Computed values

crystal & space group & case & theory & remark & result \\
\hline
Sc6Se5S & C2/m & (10-1) surface, ending in Sc over Sc4Se5S & DFT (r2SCAN) & - & E$_{vac}$ − E$_{F}$ 2.94 eV \\
Zn$_{2}$TeSe & I$\bar{4}$2d & interstitial H (H$_{\mathrm{i}}$) & r2SCAN+rVV10 with HSE06 band edges & - & E(+1/-1) - E$_{VBM}$ 1.15 eV; E$_{CBM}$ - E(+1/-1) 1.14 eV \\
β-Si$_{3}$N$_{4}$ & - & interstitial O (O$_{\mathrm{i}}$), at the chemical potential limit most favorable to the defect & r2SCAN with HSE06 band edges & - & E$_{form}$ (E$_{F}$ at midgap) 4.80 eV \\
GeP$_{2}$ & Pbam & Se replacing P (Se$_{\mathrm{P}}$), 4g site at (0.16, 0.3, 0) & r2SCAN+rVV10 with HSE06 band edges & further charges may be stable & E(+1/-1) - E$_{VBM}$ 1.54 eV; E$_{CBM}$ - E(+1/-1) 0.09 eV \\